NH2/NH-terminated amorphous Si3N4 (4.3 NH2/nm², 4.3 NH/nm²), band of the symmetric N-H stretch of hydrogen-bonded NH2 bonded to Si (mixed with the antisymmetric N-H stretch of weakly hydrogen-bonded NH2 bonded to Si; one mode per cell), slab model with a cell area of 1.2 nm²; r2SCAN+rVV10 (remark: one small patch, and a learned potential made the glass); mean internuclear distance r of the bonds taking part in the stretch: 1.008 Å; Cartesian force constant of the bonded pair projected onto the bond axis: 42.8 eV/Å²; share of the assigned vibration in the band: 68 %; H···N H-bond distance: 2.13 Å